r2SCAN on HSE06 geometries run on elemental silicon-I, In_Si-Cᵢ pair, charge 0, spin 1/2, about Cs symmetry, nucleus: In with 5 Si at 2.54 to 3.02 Å, part of the defect, 3.92 Å from the atom with the most spin (remark: sensitive to the k-mesh) finished: net spin on the atom (in its Voronoi cell) = 0.000 electrons
HSE06 run on 4H-SiC (P63mc), F on C's site next to interstitial N, 4H polytype, charge +1, spin 1/2, on the hexagonal site of C, about Cs symmetry, nucleus: Si with 3 C at 1.85 to 1.89 Å and 1 N at 1.86 Å, 1.86 Å from the atom with the most spin, mean of 2 alike (remark: a lower, rearranged state exists) finished: net spin on the atom (in its Voronoi cell) = -0.004 electrons, net p spin on the atom (in its PAW sphere) = -0.006 electrons, net d spin on the atom (in its PAW sphere) = 0.002 electrons
r2SCAN on HSE06 geometries run on monoclinic hafnium(IV) oxide (P2₁/c), point defect Ru_Hf, charge +1, spin 3/2, about C1 symmetry, nucleus: Hf with 7 O at 2.03 to 2.22 Å, 3.18 Å from the atom with the most spin finished: net spin on the atom (in its Voronoi cell) = 0.003 electrons